DFT results

Compound & Space group & Case & Method & Mean density of states in a window of roughly ±0.4 eV centred on EF [states/eV per atom] \\
\hline
Nb₅Ni₄P₄ & P-1, #2 & Au substitutional on Ni, 1-in-8 replacement & HSE06 & 0.289 \\